Calculated properties

According to DD-PBE0 on HSE06 geometries, a Cl–La defect pair (Cl_{O}–La_{Zr}) in m-ZrO2 (charge -1, spin 1/2, on the O site with 3 Zr at a mean 2.09 Å, about C1 symmetry, nucleus: Zr with 7 O at 2.05 to 2.28 Å, 5.57 Å from the atom with the most spin) (remark: hardly checked against measurements for such a metal; the orbital term is left out, and may be large; the isotropic part lacks core polarization) has a Zr-91 spin-dipolar hyperfine constant A_dip (A∥ = A_iso + 2A_dip) of 0.31 MHz.